Calculated properties

Calculations on the (010) surface of NbZr2Hf2N5 (Imm2, #44) (4.5 Å film) with DFT-PBEsol yield a γ_surf of 1.60 J/m^2.
With PET-MAD-S 1.6 (machine-learned potential), we obtain for the (010) surface of Sc6GeTe5 (C2/m, #12) (18.3 Å film) a γ_surf of 0.65 J/m^2.